crystal  symmetry  system  method  remark  result
H-terminated Si(001)-(2×1) except at the reaction site  -  reaction SiCl3* + H* → SiCl2* + HCl(g) (elimination from an adsorbed fragment; the group's Cl leaves with the other site's H) at neighbouring atoms of two dimers in one row (Si-SiCl3 and Si-H), 2.36 nm² cell  transition-state theory on rev-vdW-DF2//r²SCAN+rVV10  not checked against measurements; a lower path may exist; the products lie above the transition state  log₁₀ of the first-order rate constant for barrier crossing at 400 °C, in s⁻¹ -7.8; log₁₀ of the first-order rate constant for barrier crossing at 600 °C, in s⁻¹ -2.6; log₁₀ of the first-order rate constant for barrier crossing at 800 °C, in s⁻¹ 0.6; log₁₀ of the first-order rate constant for barrier crossing at 1000 °C, in s⁻¹ 2.8
cubic Rh  Fm-3m, No. 225  in hydrostatic tension  r2SCAN meta-GGA  run without spin, though a magnetic state lies lower at the highest stress  hydrostatic tensile stress at a mean linear strain of 0.8% 6.29 GPa; hydrostatic tensile stress at a mean linear strain of 2% 14.3 GPa; hydrostatic tensile stress at a mean linear strain of 4% 24.3 GPa; hydrostatic tensile stress at a mean linear strain of 6% 31.0 GPa; hydrostatic tensile stress at a mean linear strain of 8% 35.3 GPa
amorphous InGaZnO4 of low density (5.53 g/cm³)  -  H atom (neighbours In at 1.82 Å (which has 4 O), In at 1.95 Å (5 O); nearest O at 2.85 and 2.93 Å) at an O vacancy holding one H (charge +1; as H on metal; the missing O was bonded to 2 In and 1 Ga; nearest metals In at 2.1 Å, In at 2.2 Å, Ga at 2.9 Å, Zn at 3.8 Å and Zn at 4.1 Å)  HSE06 on r²SCAN geometries  such values missed their lab check, which had only other elements; a learned potential made the glass  ²H quadrupole coupling constant C_Q 0.068 MHz; η (EFG) 0.17
Ge(110), with one H on each top Ge atom  -  etch step (*Ge)GeF3 + HF(g) + NH3(g) → *GeH + GeF4(g) + NH3(g) (HF breaking the last Ge-Ge back bond, with NH3 as the proton's relay; once the site has reacted with 2 HF), 1.36 nm² cell  RPBE//r²SCAN+rVV10  r2SCAN+rVV10 missed its lab check on barriers; a higher saddle may lie on the way; a lower path may exist; the saddle covers only a later part of the step; the saddle covers only part of the step  barrier for the reverse step, starting from the adsorbed products 0.53 eV
elementary step IrF* → Ir* + F* on Ir(211) in the presence of 11.0 preadsorbed O* per nm²  -  1.09 nm² cell  RPBE//rev-vdW-DF2  the layer rearranges into a higher form than its reference, and a lower one may exist; the barrier may be too high, as the path starts above the reactants' lowest state; the search may have missed a lower arrangement of the layer  reaction barrier measured from the adsorbed reactant 0.62 eV
the reaction Ru(C6H6)(chd)* → Ru(cyclo[CCHCHCHCHCH])(chd)* + H* on Ru(0001) precovered with 5.0 O per nm²  -  1.59 nm² cell, chd: 1,3-cyclohexadiene  RPBE//rev-vdW-DF2  -  change in apparent activation energy relative to the clean surface, both measured from the gas phase 0.17 eV
substitutional F at the O site in an amorphous HfO₂ stack between Ti₃AlC(001) electrodes  -  8.6 Å from the electrode's outer plane at interface 1, in the amorphous HfO2, at a site bonded to 3 Hf, 7.2×10¹³ per cm²  HSE06 hybrid DFT  one site in one model; includes a wider rearrangement of the stack; run without spin; not checked against measurements  defect formation energy at the electrode Fermi level, referenced to F₂ and O₂ molecules 0.38 eV
HfO₂ in the amorphous state  -  reaction Hf-O + NH3 → Hf-NH2 + H-O of one molecule with one Hf-O bond, at one 2.04 Å bond picked as typical, with the attacked Hf bonded to 6 O, and the leaving O to 3 Hf at angles of 103° and 140° to the bond  r²SCAN+rVV10  barely checked against measurements; a learned potential made the glass; other bonds change too; probably about 0.2 eV too low, to judge by coupled cluster on molecules; the search is unsure in glasses with a metal; the attacked bond doesn't fully break; counted from a lower form of the glass  TS energy (relative to the isolated molecule and bare glass) 2.69 eV
amorphous Al2O3 with 7.2 OH per nm²  -  reaction O-[C4H12NSi]* + MoF6 → O-MoF5* + [C4H12NSi]F at a full inhibitor layer of bis(dimethylamino)dimethylsilane (bound by SiMe2(NMe2)2 + H* → SiC4H12N* + C2H7N; 1.8 per nm²), 1.11 nm² cell, gas at 10 Pa  transition-state theory on HSE06-D3(BJ)//r²SCAN+rVV10  not checked against measurements; an unconfirmed saddle; its electronic state is in doubt; one patch of a glass that a learned potential made; the slab has a lower form; with estimated vibrations  log10 of the net turnover frequency in s⁻¹ at 250 °C, neglecting competing reactions 0.9; log10 of the net turnover frequency in s⁻¹ at 400 °C, neglecting competing reactions 0.6; log10 of the net turnover frequency in s⁻¹ at 550 °C, neglecting competing reactions 0.4
clean (100) surface of TiN  -  reaction [C4H9S]* + Mo(C6H6)2 → [C4H9S]Mo(C6H6)* + C6H6 at a full inhibitor layer of butanethiol (bound by BuSH → C4H9S* + ½ H2; 5.6 per nm²), 1.78 nm² cell, gas at 10 Pa  transition-state theory on rev-vdW-DF2//r²SCAN+rVV10  not checked against measurements; a structure isn't fully relaxed; from a constrained structure, not a true saddle; its electronic state is in doubt; the final products' energy is unknown; the reference layer relaxed to a lower form; with estimated vibrations  log10 of the net turnover frequency in s⁻¹ at 150 °C, neglecting competing reactions -67.7; log10 of the net turnover frequency in s⁻¹ at 250 °C, neglecting competing reactions -54.7; log10 of the net turnover frequency in s⁻¹ at 350 °C, neglecting competing reactions -45.9
gas-phase reaction SiH(NMe2)3 + H2O → Si(NMe2)3(OH) + H2  -  -  ωB97M(2)//PBE0-D3(BJ)  not checked against measurements; the barrier from the reactants' complex may be much higher  one-step activation enthalpy at 298 K relative to the separated reactants 146.6 kJ mol⁻¹
amorphous gallium zinc oxide with an atomic Ga:Zn ratio of 5:1  -  Ga atom (bonded to 4 O; 3.87 Å from the defect) (the higher in coupling of 2 such) at an O vacancy holding one H (charge -1; as H on metal; the missing O was bonded to 3 Ga; nearest metals Ga at 1.6 Å, Ga at 1.8 Å, Ga at 2.1 Å, Ga at 3.4 Å and Ga at 3.4 Å)  LAK on r²SCAN geometries  such values missed their lab check; a learned potential made the glass; metals trap two of the electrons, and in HSE06 such forms are almost never as stable as charge +1  ⁷¹Ga C_Q 13.2 MHz